Calculated properties

When a vacancy on the Te sublattice in trigonal SnBi<sub>4</sub>Te<sub>7</sub> (P-3m1, #164) (2d site at (1/3, 2/3, 0.65)) is calculated with DD-RSH-CAM (remark: further charges may be stable), the transition level above valence band (+2/0) is 0.41 eV and the transition level below conduction band (+2/0) is 0.25 eV. We ran r²SCAN+rVV10 with HSE06 band edges on a substitutional N impurity at the Se site in tetragonal Ga<sub>2</sub>TeSe<sub>4</sub> (I4/m, #87) (remark: further charges may be stable) and found that its transition level above valence band (0/-1) is 0.48 eV and its transition level below conduction band (0/-1) is 1.72 eV. When a substitutional Tm impurity at the Ag site in orthorhombic Ag<sub>2</sub>ZrSe<sub>2</sub>O<sub>6</sub>F<sub>2</sub> (Cmce, #64) (crystallographic site 8d, x/a = 0.22, y/b = 0, z/c = 0) is calculated with r²SCAN with HSE06 band edges (remark: further charges may be stable; 4f levels left out), the transition level above valence band (+2/0) is 2.28 eV and the transition level below conduction band (+2/0) is 1.48 eV. We ran DD-RSH-CAM on Br on Se's site in Ta2Pd3Se8 (Pbam) (site 4h at 0.07 0.38 0.5) and found that its transition level above valence band (+1/0) is 0.91 eV and its transition level below conduction band (+1/0) is 0.34 eV. We ran r²SCAN with HSE06 band edges on a substitutional Sn impurity at the In site in rhombohedral InSc<sub>3</sub>S<sub>6</sub> (R3, #146) and found that its transition level above valence band (+1/0) is 1.59 eV, its transition level below conduction band (+1/0) is 0.81 eV, its transition level above valence band (0/-1) is 1.63 eV and its transition level below conduction band (0/-1) is 0.77 eV. When Sr on the Zr site in rhombohedral Zr<sub>7</sub>Sr<sub>2</sub>O<sub>16</sub> (R-3, #148) (frac. coords [0.0, 0.37, 0.89], Wyckoff symbol 18f) is calculated with hybrid DFT (HSE06) (remark: further charges may be stable), the transition level above valence band (0/-1) is 0.43 eV, the transition level below conduction band (0/-1) is 5.24 eV, the transition level above valence band (-1/-2) is 0.94 eV and the transition level below conduction band (-1/-2) is 4.73 eV. When the Al–Ga complex (Al<sub>Hf</sub>–Ga<sub>Hf</sub>) in monoclinic ordered Hf<sub>0.5</sub>Zr<sub>0.5</sub>O<sub>2</sub> (Pc, #7) (ordered alloy) is calculated with DFT (r2SCAN) (remark: the host may rearrange around Al_Hf–Ga_Hf(0)), the transition level above valence band (0/-2) is 0.85 eV. When a substitutional O impurity at the Se site in monoclinic OsSbSe (P2<sub>1</sub>/c, #14) is calculated with hybrid DFT (HSE06), the transition level above valence band (+2/+1) is 0.08 eV, the transition level below conduction band (+2/+1) is 1.71 eV, the transition level above valence band (+1/0) is 0.30 eV, the transition level below conduction band (+1/0) is 1.49 eV, the transition level above valence band (0/-2) is 1.29 eV and the transition level below conduction band (0/-2) is 0.50 eV. When a substitutional N impurity at the S site in hexagonal MgNa<sub>6</sub>S<sub>4</sub> (P6<sub>3</sub>mc, #186) (Wyckoff position 2b at (1/3, 2/3, 0.06)) is calculated with hybrid DFT (HSE06), the transition level above valence band (+2/0) is 1.29 eV, the transition level below conduction band (+2/0) is 2.27 eV, the transition level above valence band (0/-1) is 2.33 eV and the transition level below conduction band (0/-1) is 1.23 eV. When Se on the Al site in tetragonal Al<sub>3</sub>AgAs<sub>2</sub>Se<sub>2</sub> (P-4m2, #115) (1d site at (0, 0, 0.5)) is calculated with r²SCAN with HSE06 band edges, the transition level above valence band (+1/0) is 0.92 eV, the transition level below conduction band (+1/0) is 1.15 eV, the transition level above valence band (0/-1) is 1.12 eV and the transition level below conduction band (0/-1) is 0.94 eV. We ran r²SCAN with HSE06 band edges on a vacancy on the Cd sublattice in rhombohedral TlCdN<sub>3</sub>O<sub>6</sub> (R3, #146) (remark: further charges may be stable) and found that its transition level above valence band (-1/-2) is 2.02 eV and its transition level below conduction band (-1/-2) is 1.84 eV. We ran hybrid DFT (HSE06) on a substitutional Si impurity at the Al site in orthorhombic Al<sub>2</sub>SrS<sub>4</sub> (Fddd, #70) (32h position, fractional coordinates 0.12, 0.26, 0.75) (remark: further charges may be stable) and found that its transition level above valence band (+1/-1) is 3.53 eV, its transition level below conduction band (+1/-1) is 1.28 eV, its transition level above valence band (-1/-3) is 4.71 eV and its transition level below conduction band (-1/-3) is 0.10 eV.